Q: What does transition-state theory on r²SCAN+rVV10 give for bis(ethylcyclopentadienyl)ruthenium adsorbed on a full inhibitor layer of imidazole (bound by imidazole → C3H3N2* + ½ H2; 4.4 per nm²), less one molecule per cell, on Ru (0001), bare (1.57 nm² supercell, gas pressure 10 Pa) (remark: not checked against measurements; with estimated vibrations)?
A: The log10 of the equilibrium fractional coverage by the intact molecule, ignoring reactions (250 °C) is -5.1.

Q: What does rev-vdW-DF2//r²SCAN+rVV10 give for the reaction HfCl4 → HfCl3* + Cl* at a full inhibitor layer of 1-hexene (bound by BuCHCH2 → C6H11* + ½ H2; 2.7 per nm²), less one molecule per cell, on Cu (111), bare (cell footprint 1.48 nm²) (remark: not checked against measurements; the inhibitors move aside, over an unknown barrier)?
A: The transition-state energy (relative to the separated reactants) is -0.97 eV, the activation barrier (from the adsorbed state) is 0.19 eV, the shift of the transition-state energy by the inhibitor (inhibited less uninhibited surface, each at its best site) is -0.34 eV and the reaction energy (from the separated reactants to the adsorbed products) is -0.97 eV.

Q: What does rev-vdW-DF2//r²SCAN+rVV10 give for the reaction Ru(EtCp)(NC4H4) → Ru(NC4H4)* + EtCp* (Ru(EtCp)(NC4H4) = (ethylcyclopentadienyl)(pyrrolyl)ruthenium) on clean c-TaN(100), distorted (cell footprint 1.54 nm²) (remark: not checked against measurements; a structure isn't fully relaxed; its electronic state is in doubt; the ideal slab's distortion is peculiar to this cell)?
A: The reaction energy (from the separated reactants to the adsorbed products, with the surface annealed) is -2.20 eV.

Q: What does transition-state theory on rev-vdW-DF2//r²SCAN+rVV10 give for the reaction O-H* + Cu(hfac)2 → O-Cu(hfac)* + Hhfac (Cu(hfac)2 = bis(hexafluoroacetylacetonato)copper) at a full inhibitor layer of (dimethylamino)trimethylsilane (bound by SiMe3(NMe2) + H* → SiC3H9* + C2H7N; 2.8 per nm²) on amorphous SiO$_{2}$ with 4.1 OH per 100 Å² of surface (1.45 nm² supercell, gas pressure 10 Pa) (remark: not checked against measurements; crowded by its periodic images; one patch of a glass that a learned potential made; the slab has a lower form; with estimated vibrations)?
A: The log10 of the net rate per site in s⁻¹, ignoring competing reactions (150 °C) is -21.6, the log10 of the net rate per site in s⁻¹, ignoring competing reactions (250 °C) is -18.1 and the log10 of the net rate per site in s⁻¹, ignoring competing reactions (350 °C) is -15.6.